compound  functional  remark  thermochemical threshold energy at 0 K [eV]
gas-phase dissociative electron attachment e⁻ + TiCp(NH2)2 → Ti(NH2)2 + Cp⁻  r²SCAN-D4//ωB97X-D3(BJ)  not checked against measurements  2.41
the gas-phase dissociative ionization e⁻ + AsHEt → AsEt⁺ + H + 2 e⁻  B2GP-PLYP-D3(BJ)//ωB97X-D3(BJ)  not checked against measurements  11.24